First-principles data

4H-carborundum [#186], scandium at the silicon position paired with sulfur at the carbon position, in its lowest form at each charge; DFT-r2SCAN (remark: not checked against measurements); relaxation volume of the defect with charge +1, electron chemical potential at the VBM 18.3 Å³; relaxation volume for q = +1, EF at the CBM 18.6 Å³; change in formation energy per unit tensile biaxial strain in the (001) plane for charge state +1 with the Fermi level at the valence band maximum -661 meV/%; linear coefficient of E_f(ε) for uniaxial stress in the [100] direction, ε > 0 in tension, charge state +1, εF at the VBM -264 meV/%